Rb2ZrCl4Br2 (space group I4/m); rSCAN (remark: doubtful: it includes the strain energy of another functional's geometry); E_f: -2.17 eV/atom
Na3Hg2In3Te8 (space group P-4); DD-r²SCANH; calculated band gap: 1.54 eV
ReTiMo2Te8 (space group No. 25); PBEsol+SOC; density of states within about 0.4 eV of the Fermi energy: 0.586 states/eV per atom; maximum local spin moment: 0.011 Bohr magnetons
Mg2CdZn3O6 (space group P3m1), +0.8% biaxial strain in the (10-10) plane; DFT-PBEsol; lowest zone-centre optic mode frequency (negative when imaginary): 58.68 cm^-1